Crystal; Space group; Case; Functional; Remark; Density of states N(E) averaged over approximately E_F ± 0.2 eV [states/eV per atom]
LaPtRhGe2; P4/nmm; -; LDA; -; 0.474
Nb2Au; P4/nmm; (100) surface, 5.0 Å film; HSE; -; 0.517
Zr₄Mn; #87; (100) surface plane, 11.7 Å thick film; GGA-PBEsol; -; 1.083
Pt3Al2; P63/mmc; (0001) surface, 6.5 Å film; r²SCAN; doubtful; 0.330